First-principles data

crystal & system & method & remark & Ni-N internuclear distance for the bond broken in going from reactants to products [Å] & Mayer bond order of the reaction's scissile Ni–N bond & Al-H internuclear distance for the bond broken in going from reactants to products [Å] & Mayer bond order of the reaction's scissile Al–H bond & d(Ni–H) for the bond formed by the reaction [Å] & Ni–H Mayer BO (bond made in the reaction) \\
\hline
transition state of the gas-phase ligand exchange Ni(Me-amd)2 + AlH3 → NiH(Me-amd) + AlH2(Me-amd) & singlet path, step 1 of 2; Me-amd: N,N'-dimethylacetamidinate & ωB97X-D3(BJ) & spin-contaminated & 1.97 & 0.68 & 1.67 & 0.69 & 1.82 & 0.28 \\